First-principles data

With r2SCAN+U, we obtain for Cs2VO3 (Cmcm) a largest atom-resolved magnetic moment of 0.66 Bohr magnetons, a net magnetization of 0.00 T and an energy of the lowest non-ferromagnetic order relative to the ferromagnetic state of -87 meV per magnetic atom. With DFT (r2SCAN), we obtain for the (001) surface of LaLuTi2O5S2 (I4mm) an E_surf of 0.31 J/m2. Calculations on NiSiO3 (R-3) with r2SCAN+U yield a mass density of 5.12 g/cm3 and a decomposition energy (negative if stable) of 90 meV per atom. With derived from AMSET without the carriers' screening of phonons (r2SCAN's bands fitted to HSE06's, with spin-orbit coupling), and from the phonons' Boltzmann equation (r2SCAN+rVV10), we obtain for V2O5 (P4/n) (temperature: 300) a peak n-type ZT at 900 K with the lattice thermal conductivity scaled from 300 K of 0.27.